hexagonal SiC in P6₃mc, S_Si at the (4,4) quadruple Shockley stacking fault (4SSF) on (0001), 4H polytype, Zhdanov numbers counted towards the Si face, charge 0
functional: r2SCAN (VASP)
defect relaxation volume away from the fault, in the bulk-like region: 3.9 Å^3